HLE16 run on cesium gold manganese bromide (Cs2AuMnBr6) (I4/mmm, no. 139), (100)-oriented surface, thickness t = 15.4 Å finished: magnetization M = 0.40 μB/atom
GGA-PBEsol run on barium uranium telluride (BaUTe4) (C2/m, no. 12), (100)-oriented surface, thickness t = 6.1 Å (remark: doubtful) finished: magnetization M = 0.37 μB/atom
r2SCAN meta-GGA run on hafnia(100) surface (Pmn21, no. 31), thickness t = 5.1 Å finished: specific surface energy = 2.13 J m-2
DFT-LDA run on InAg2AsTe4 (I-4, no. 82), Bi-on-As substitution, 1 out of 4 (remark: doubtful: it includes the strain energy of another functional's geometry) finished: ΔE_sub = -0.47 eV
r2SCAN meta-GGA run on erbium palladium silicide (ErPd2Si2) (I4/mmm, no. 139) finished: ΔH_f = -0.97 eV/atom
r2SCAN meta-GGA run on intermetallic VRh8(100) surface (I4/mmm, no. 139), thickness t = 8.0 Å finished: specific surface energy = 2.63 J m-2
r2SCAN meta-GGA run on PbK2SSe(010) surface (P21/m, no. 11), thickness t = 4.3 Å finished: valence band maximum below the vacuum level = 4.21 eV
GGA-PBEsol run on Mn2Co (I41/amd) (remark: not the ground state; doubtful) finished: magnetization M = 0.24 μB/atom
PBEsol+DMFT run on tantalum molybdenum chromium nitride (TaMo2CrN2) (P4mm, no. 99), W-on-Ta substitution, 1 out of 4 finished: largest screened d-shell local moment in the paramagnetic phase = 1.833 Bohr magnetons, largest instantaneous d-shell moment m_inst = 2.502 Bohr magnetons
r²SCAN+D4 run on strontium indium phosphide (Sr3In2P4) (Pnnm, no. 58), (001)-oriented surface, thickness t = 8.6 Å finished: valence band maximum below the vacuum level = 4.04 eV
GGA-PBEsol run on Ga3Al2P3Sb2 (Imm2), (100) surface, 6.1 Å film finished: valence band maximum below the vacuum level = 5.20 eV
WC run on intermetallic Fe5Ni7(100) surface (C2/m, no. 12), thickness t = 5.3 Å finished: vacuum work function = 4.47 eV
HSE06 hybrid DFT run on tungsten molybdenum rhenium sulfide (W2MoReS8) (Imm2, no. 44), neutral S monovacancy (site 1 of 4), 24-site supercell finished: electronic density of states near the Fermi level (within about 0.4 eV) = 0.088 states/eV per atom
r2SCAN meta-GGA run on gadolinium cuprate (Cmce, no. 64) finished: electronic density of states near the Fermi level (within about 0.4 eV) = 0.119 states/eV per atom, spin polarisation near the Fermi level = -3.48 %, largest atomic spin magnetic moment = 6.907 Bohr magnetons
HSE06 hybrid DFT run on Sc2Ag3Ga2 (Cmmm) finished: theoretical band gap E_g = 0.00 eV
GGA-PBEsol run on intermetallic Pt9Pd2Zn (P4/mmm, no. 123), neutral Zn monovacancy, 48-site supercell finished: electronic density of states near the Fermi level (within about 0.4 eV) = 1.234 states/eV per atom